At the HSE06 level, Sc6YSe7S (space group Pmm2) (two widely spaced dopants) shows a DOS near EF (about ±0.4 eV) of 0.337 states/eV per atom.

At the OFR2 level, ZrSnS2Se2 (space group P-1) shows a DOS near EF (about ±0.4 eV) of 0.184 states/eV per atom.

At the PBEsol level, an iron atom occupying a cobalt lattice site in CoTi (space group Pm-3m) (1-in-16 replacement) shows a DOS near EF (about ±0.4 eV) of 1.073 states/eV per atom, a DOS spin polarization near EF of 14.75 %, a total magnetic moment per cell of 11.38 Bohr magnetons and a highest spin moment of any atom of 0.924 Bohr magnetons.

According to BEEF-vdW, CoCaBaN2 (space group C2/m) has a DOS near EF (about ±0.4 eV) of 0.580 states/eV per atom, a DOS spin polarization near EF of -49.53 % and a highest spin moment of any atom of 0.839 Bohr magnetons.

At the r²SCAN level, Hf3InP (space group Cmcm) shows a DOS near EF (about ±0.4 eV) of 0.595 states/eV per atom.

At the PBEsol level, a sulfur atom occupying a selenium lattice site in SnHgCu2SeTe3 (space group Cm) (1-in-4 replacement) shows a DOS near EF (about ±0.4 eV) of 0.156 states/eV per atom.

At the r²SCAN level, a tantalum atom occupying a molybdenum lattice site in MoNbSi2C4 (space group P3m1) (1-in-4 replacement) shows a DOS near EF (about ±0.4 eV) of 0.382 states/eV per atom.

According to HSE06, GaCu8Si2 (space group Immm) has a DOS near EF (about ±0.4 eV) of 0.221 states/eV per atom.

According to r²SCAN, a neutral zirconium-site vacancy in Au2RuZr (space group P4/mmm) (calculated in a cell of 32 atoms) (remark: doubtful) has a DOS near EF (about ±0.4 eV) of 0.565 states/eV per atom.

At the r2SCAN+SOC level, a neutral aluminum-site vacancy in AlPt2Ti (space group P4/mmm) (calculated in a cell of 32 atoms) shows a DOS near EF (about ±0.4 eV) of 0.622 states/eV per atom.

At the r²SCAN level, P substituting for N in Fe2CoCuN (space group P4/mmm) (1 in 8) shows a DOS near EF (about ±0.4 eV) of 0.662 states/eV per atom, a DOS spin polarization near EF of -61.13 %, a total magnetic moment per cell of 50.65 Bohr magnetons and a highest spin moment of any atom of 2.697 Bohr magnetons.

According to vdW-DF2, HfZr4TiN6 (space group Pm) has a DOS near EF (about ±0.4 eV) of 0.367 states/eV per atom.

According to PBEsol, GaAu2CaGe (space group P4/nmm) has a DOS near EF (about ±0.4 eV) of 0.409 states/eV per atom.

At the HSE06+D3(BJ) level, a neutral sulfur-site vacancy (site 6 of 7) in ordered TaWS3.5Te0.5 (space group P1) (calculated in a cell of 24 atoms) shows a DOS near EF (about ±0.4 eV) of 0.233 states/eV per atom.

According to r²SCAN, a neutral Mo vacancy (site 1 of 2) in NbMo5Pt2 (space group P-4m2) (32-atom cell) has a DOS near EF (about ±0.4 eV) of 0.995 states/eV per atom.

According to r²SCAN, a boron atom occupying an oxygen lattice site in Ti6O (space group C2/m) (1-in-4 replacement) has a DOS near EF (about ±0.4 eV) of 0.817 states/eV per atom.